With RPBE//r2SCAN+rVV10, we obtain for the removal of one surface atom as SiF2(g) on H-capped Si(100)-(2×1) dimer surface, one H per dimer atom, after F substitution of 5.1 H per square nanometre (1.18 nm² cell) (remark: not checked against measurements; an upper bound) a ΔE_removal at the most favorable site found, with any ligands drawn from the surface of 3.77 eV.

With HSE06//r2SCAN+rVV10, we obtain for the removal of one surface atom as Si(g) on 4H-SiC(0001), with one H on each top Si atom, after adsorbing 1.0 O per nm² (0.98 nm² cell) (remark: not checked against measurements; an upper bound; on the hexagonally stacked one of this polytype's two terraces) a ΔE_removal at the most favorable site found, with any ligands drawn from the surface of 11.58 eV.

Calculations on the removal of one surface atom as RuO4(g) on initially unpassivated ruthenium (10-10) surface with oxygen adsorbed to an areal density of 13.1 atoms/nm² (0.92 nm² cell) with RPBE//r2SCAN+rVV10 (remark: not checked against measurements; an upper bound; r2SCAN+rVV10's magnetism here may be an artefact) yield a ΔE_removal at the most favorable site found, with any ligands drawn from the surface of 3.49 eV.

With r2SCAN+rVV10, we obtain for the removal of one surface atom as GaCl3(g) on Cl-adsorbed GaAs(110) (θ = 11.8 Cl/nm², initially adsorbate-free surface) (1.35 nm² cell) (remark: not checked against measurements; a rebuilt layer, which a real surface needn't reach; an upper bound) a ΔE_removal at the most favorable site found, with any ligands drawn from the surface of 0.73 eV.

Calculations on the removal of one surface atom as ZrCl4(g) on HCl-exposed hydroxylated m-ZrO2(-111) (starting surface 4.5 bridging OH/nm², HCl uptake 6.0 per nm²) (1.33 nm² cell) with rev-vdW-DF2//r2SCAN+rVV10 (remark: not checked against measurements; a rebuilt layer, which a real surface needn't reach; an upper bound) yield a ΔE_removal at the most favorable site found, with any ligands drawn from the surface of 4.75 eV.

Calculations on the removal of one surface atom as CuF(g) on initially unpassivated copper (111) surface with fluorine adsorbed to an areal density of 27.3 atoms/nm² (0.66 nm² cell) with r2SCAN+rVV10 (remark: not checked against measurements; a rebuilt layer, which a real surface needn't reach; an upper bound) yield a ΔE_removal at the most favorable site found, with any ligands drawn from the surface of 3.75 eV.

With HSE06//r2SCAN+rVV10, we obtain for the removal of one surface atom as NH3(g) on initially bare AlN(10-10), after adsorbing 9.7 HF per nm² (0.93 nm² cell) (remark: not checked against measurements; a rebuilt layer, which a real surface needn't reach; an upper bound) a ΔE_removal at the most favorable site found, with any ligands drawn from the surface of 1.37 eV.

Calculations on the removal of one surface atom as InCl3(g) on initially bare In2O3(111) slab in the bixbyite structure with 3.4 O/nm² removed and 2 Cl added in place of each (1.78 nm² cell) with HSE06//r2SCAN+rVV10 (remark: not checked against measurements; a rebuilt layer, which a real surface needn't reach; an upper bound) yield a ΔE_removal at the most favorable site found, with any ligands drawn from the surface of 3.19 eV.

With HSE06//r2SCAN+rVV10, we obtain for the removal of one surface atom as GeF2(g) on HF-covered Ge(100), 1.6 molecules/nm² adsorbed on the clean p(2×2) buckled-dimer reconstruction (1.28 nm² cell) (remark: not checked against measurements; an upper bound) a ΔE_removal at the most favorable site found, with any ligands drawn from the surface of 3.14 eV.

With rev-vdW-DF2//r2SCAN+rVV10, we obtain for the removal of one surface atom as ZnF2(g) on OH-terminated amorphous InGaZnO4 (restructured, HF uptake of 3.4 molecules nm⁻²) (1.16 nm² cell) (remark: not checked against measurements; a rebuilt layer, which a real surface needn't reach; an upper bound; one patch of a glass that a learned potential made) a ΔE_removal at the most favorable site found, with any ligands drawn from the surface of 3.46 eV.

Calculations on the removal of one surface atom as H2O(g) on rearranged configuration of F-bearing a-HfO2 after HF adsorption at 5.0 molecules/nm² (1.20 nm² cell) with HSE06//r2SCAN+rVV10 (remark: not checked against measurements; a rebuilt layer, which a real surface needn't reach; an upper bound; one patch of a glass that a learned potential made) yield a ΔE_removal at the most favorable site found, with any ligands drawn from the surface of 0.71 eV.

With r2SCAN+rVV10, we obtain for the removal of one surface atom as MoF6(g) on MoS2 nanosheet one layer thick, carrying 5.7 F adatoms per square nanometre (1.40 nm² cell) (remark: not checked against measurements; a rebuilt layer, which a real surface needn't reach; an upper bound; its electronic state is in doubt) a ΔE_removal at the most favorable site found, with any ligands drawn from the surface of -1.04 eV.

With r2SCAN+rVV10, we obtain for the removal of one surface atom as H2O(g) on OH-terminated amorphous Ta2O5 (restructured, HF uptake of 4.7 molecules nm⁻²) (1.27 nm² cell) (remark: not checked against measurements; a rebuilt layer, which a real surface needn't reach; an upper bound; one patch of a glass that a learned potential made) a ΔE_removal at the most favorable site found, with any ligands drawn from the surface of 0.92 eV.

With r2SCAN+rVV10, we obtain for the removal of one surface atom as GaF3(g) on GaN(0001) with a mixed termination of 75% Ga–NH2 and 25% Ga–NH3, after F replaces 5.7 × 10¹⁴ NH2 per cm² (1.05 nm² cell) (remark: not checked against measurements; an upper bound; the polar slab has an unscreened field) a ΔE_removal at the most favorable site found, with any ligands drawn from the surface of 8.25 eV.

With rev-vdW-DF2//r2SCAN+rVV10, we obtain for the removal of one surface atom as AlF(g) on initially unpassivated aluminum (110) surface with fluorine adsorbed to an areal density of 13.3 atoms/nm² (0.90 nm² cell) (remark: not checked against measurements; a rebuilt layer, which a real surface needn't reach; an upper bound) a ΔE_removal at the most favorable site found, with any ligands drawn from the surface of 2.44 eV.

Calculations on the removal of one surface atom as GaCl3(g) on hydroxylated β-Ga2O3(010) (starting terminal/bridging OH = 5.8/5.8 nm⁻²) with Cl substituting for OH at a coverage of 5.8 Cl nm⁻² (1.37 nm² cell) with rev-vdW-DF2//r2SCAN+rVV10 (remark: not checked against measurements; an upper bound) yield a ΔE_removal at the most favorable site found, with any ligands drawn from the surface of 3.06 eV.